First-principles data

r2SCAN+rVV10 gives NaCuPdO2 [Imma] a calculated band gap of 1.02 eV.
GW (G₀W₀@r2SCAN) gives Zr2N2Se [P63/mmc, #194] a calculated band gap of 1.19 eV.
HSE06 predicts that TiCaN2 [Pmmn, #59] has a calculated band gap of 1.80 eV.
G0W0 with spin-orbit coupling gives cubic perovskite CaCsBr3 [Pm-3m, #221] a calculated band gap of 7.17 eV.
r2SCAN+rVV10 predicts that RuOCl2F [P42/mnm] has a calculated band gap of 0.50 eV.
r²SCAN gives ZnMn3 [P4/mmm, #123] a calculated band gap of 0.00 eV.
r2SCAN+rVV10 predicts that Rb2SiBrF5 [I4mm, #107] has a calculated band gap of 5.46 eV.
r2SCAN+rVV10 gives Mo2Cs3Cl9 [P-3m1, #164] a calculated band gap of 2.24 eV.